Formula  Space group  System  Theory  Remark  Phonon thermal conductivity at 200 K [W m⁻¹ K⁻¹]  Phonon thermal conductivity at 400 K [W m⁻¹ K⁻¹]  Phonon thermal conductivity at 600 K [W m⁻¹ K⁻¹]
alpha-Al2O3  R-3c  Ba atom occupying an Al lattice site (Ba_Al), charge state -1, off-center Ba, free-carrier scattering neglected, defect concentration 1×10²⁰ cm⁻³, directionally averaged  HSE06 (partly with r2SCAN force constants) + T-matrix and Boltzmann transport  the same calculation in r2SCAN missed its lab check on dopants that give free carriers; the defect's scattering is probably a little low  38.2  18.9  13.3
rhombohedral ZnInGaO4  R3m  Mg atom occupying a Zn lattice site (Mg_Zn), 1 × 10²⁰ neutral defects per cm³, ordered configuration, averaged over crystal directions  r2SCAN + T-matrix and Boltzmann transport  this method missed its lab check; the real, disordered material conducts heat much less well  39.9  16.5  10.5
bixbyite In2O3  Ia-3  Ga atom occupying an In lattice site (Ga_In), In site with S6 symmetry, neutral charge state, defect concentration 1 × 10²⁰ cm⁻³  HSE06 (partly with r2SCAN force constants) + T-matrix and Boltzmann transport  the same calculation in r2SCAN missed its lab check  21.1  9.08  6.10
GaN  -  Zn interstitial (Zn_i), defect charge +2, conc. 1E20 cm-3, w/o free-carrier scattering, directional avg.  HSE06 (partly with r2SCAN force constants) + T-matrix and Boltzmann transport  the same calculation in r2SCAN missed its lab check on dopants that give free carriers; the defect's scattering is probably a little low  150  79.0  56.9
cubic C  Fd-3m  I substitutional (I_C), charge state +1, free-carrier scattering neglected, defect concentration 1 × 10²⁰ cm⁻³  HSE06 (partly with r2SCAN force constants) + T-matrix and Boltzmann transport  the same calculation in r2SCAN missed its lab check on dopants that give free carriers; from a small supercell, whose images affect the defect strongly; the force constants are rough  523  356  340
AlSb  F-43m  As on Al's site, neutral, 1e20 defects/cm³  PBEsol (partly with r2SCAN force constants) + T-matrix and Boltzmann transport  the same calculation in r2SCAN missed its lab check; from a small supercell, whose images affect the defect strongly  23.1  13.6  9.64
MgO  -  B atom occupying a Mg lattice site (B_Mg), 1×10²⁰ cm⁻³ neutral defects, each with 1 unpaired electron and boron relaxed off-center  PBEsol (partly with r2SCAN force constants) + T-matrix and Boltzmann transport  the same calculation in r2SCAN missed its lab check; leaves out scattering by the defect's spin or reorientation  58.6  30.5  20.4
4H-SiC  -  Ag atom occupying a Si lattice site (Ag_Si), polytype 4H, site Si(h), charge state 0, 3 unpaired e⁻, defect conc. 1E20/cm³, avg. over directions  HSE06 (partly with r2SCAN force constants) + T-matrix and Boltzmann transport  the same calculation in r2SCAN missed its lab check; leaves out scattering by the defect's spin or reorientation; from a small supercell, whose images affect the defect strongly  239  129  92.6
zinc-blende AlAs  F-43m  Fe on Al's site, charge -1, 4 unpaired electrons, no free-carrier scattering, 1e20 defects/cm³  r2SCAN + T-matrix and Boltzmann transport  this method missed its lab check on dopants that give free carriers; the defect's scattering is probably a little low; leaves out scattering by the defect's spin or reorientation  67.3  37.3  26.0
InP  -  H atom occupying a P lattice site (H_P), charge state +2, off-center H, free-carrier scattering neglected, defect concentration 1×10²⁰ cm⁻³  PBEsol (partly with r2SCAN force constants) + T-matrix and Boltzmann transport  the same calculation in r2SCAN missed its lab check on dopants that give free carriers; the defect's scattering is probably a little low  17.0  10.3  7.47
zinc-blende BP  F-43m  C atom occupying a P lattice site (C_P), charge state -1, free-carrier scattering neglected, defect concentration 1 × 10²⁰ cm⁻³  HSE06 (partly with r2SCAN force constants) + T-matrix and Boltzmann transport  the same calculation in r2SCAN missed its lab check on dopants that give free carriers; from a small supercell, whose images affect the defect strongly  693  284  183
wurtzite AlN  P63mc  Mo on Al's site, charge +1, 2 unpaired electrons, no free-carrier scattering, 1e20 defects/cm³, averaged over directions  r2SCAN + T-matrix and Boltzmann transport  this method missed its lab check on dopants that give free carriers; the defect's scattering is probably a little low; leaves out scattering by the defect's spin or reorientation  185  107  76.8
zinc-blende GeSi  -  Nb atom occupying a Ge lattice site (Nb_Ge), ordered configuration, -1 charge state, 2 unpaired spins, carrier scattering excluded, defect density 1e20 cm⁻³  HSE06 (partly with r2SCAN force constants) + T-matrix and Boltzmann transport  the same calculation in r2SCAN missed its lab check on dopants that give free carriers; leaves out scattering by the defect's spin or reorientation; from a small supercell, whose images affect the defect strongly; the real, disordered material conducts heat much less well  69.4  40.8  30.7
m-HfO2  -  Mo atom occupying a Hf lattice site (Mo_Hf), defect charge +2, conc. 1E20 cm-3, w/o free-carrier scattering, directional avg.  HSE06 (partly with r2SCAN force constants) + T-matrix and Boltzmann transport  the same calculation in r2SCAN missed its lab check on dopants that give free carriers; the defect's scattering is probably a little low; the host's anharmonic force constants fit less well than usual  17.5  8.68  5.99
rutile GeO2  -  germanium monovacancy (V_Ge), defect charge -4, conc. 1E20 cm-3, w/o free-carrier scattering, directional avg.  r2SCAN + T-matrix and Boltzmann transport  this method missed its lab check on dopants that give free carriers; the defect's scattering is probably a little low; the change in the bonds probably reaches beyond the atoms calculated; a lower structure may have been missed; this charge state may not be the stable one  51.2  26.7  18.4
wurtzite BeO  P63mc  In on Be's site, charge -1, no free-carrier scattering, 1e20 defects/cm³, averaged over directions  PBEsol (partly with r2SCAN force constants) + T-matrix and Boltzmann transport  the same calculation in r2SCAN missed its lab check on dopants that give free carriers; the defect's scattering is probably a little low; from a small supercell, whose images affect the defect strongly  126  96.4  76.0